DFT results

When intermetallic Nb3Mo (space group P4/mmm) is calculated with r2SCAN, the atomic volume is 17.3 Å^3/atom.
We ran r2SCAN on LiPb2PtO6 (lithium lead platinum oxide) (space group P21/c) and found that its atomic volume is 12.2 Å^3/atom.
We ran r2SCAN on α-sodium azide and found that its atomic volume is 14.0 Å^3/atom.
When intermetallic Ti2InAl (space group Pmmn) is calculated with r2SCAN, the atomic volume is 17.8 Å^3/atom.
When Cs2Zr7CBr18 (space group R-3) is calculated with r2SCAN+rVV10, the atomic volume is 28.3 Å^3/atom.
When Sc6CoSb2 (scandium cobalt antimonide) (space group P-62m) is calculated with r2SCAN, the atomic volume is 21.9 Å^3/atom.
When PbCr3(BO3)4 (space group R32) is calculated with r2SCAN+U, the atomic volume is 9.8 Å^3/atom.
We ran r2SCAN+rVV10 on V3O2Te4 (space group C2/m) and found that its atomic volume is 23.6 Å^3/atom.
We ran r2SCAN+U on KLi3Mn4F12 (potassium lithium manganese fluoride) (space group Im-3) and found that its atomic volume is 12.0 Å^3/atom.
When LaNiPtZn (space group R3m) is calculated with r2SCAN, the atomic volume is 19.6 Å^3/atom.
We ran r2SCAN on Sr2PtZn3Ge4 (space group P-4m2) and found that its atomic volume is 20.1 Å^3/atom.
When LiMn6P4 (lithium manganese phosphide) (space group P-6m2) is calculated with r2SCAN, the atomic volume is 12.6 Å^3/atom.
When Y3Ru8B6 (space group Fmmm) is calculated with r2SCAN, the atomic volume is 13.4 Å^3/atom.
When potassium europium double molybdate (space group P-1) is calculated with r2SCAN, the atomic volume is 14.5 Å^3/atom.
We ran r2SCAN on Ti2Mn2CoIrGe2 (space group P-4m2) and found that its atomic volume is 12.7 Å^3/atom.
When Sr2Pd6BiSb (strontium palladium bismuth antimonide) (space group C2/m) is calculated with r2SCAN, the atomic volume is 23.1 Å^3/atom.